Computed values

1. fluorinated monoclinic ZrO2(-111), with 18.0 F per nm², reaction Zr(OCH3)3* + F* + Si(CH3)3(OCH3)(g) → Zr(OCH3)4* + SiF(CH3)3(g) at a top Zr atom (originally bonded to 6 F; already out on the surface, 6.4 Å from its lattice site), in a rebuilt form of the surface, 1.33 nm² cell: r2SCAN+rVV10 (remark: not checked against measurements; includes a rearrangement of the surface; the surface has many rebuilt forms, and lower ones may exist; the surface is metastable, as it has a lower form) reaction energy of ligand uptake -0.20 eV
2. 5-fold site on the ScF3(100) surface, reaction Sc(CH3CN)* + CH3CN(g) → Sc(CH3CN)2* at a top Sc atom (originally bonded to 5 F), 1.62 nm² cell: RPBE//r2SCAN+rVV10 (remark: not checked against measurements; a state may be metastable; includes a rearrangement of the surface) reaction energy of ligand uptake 0.41 eV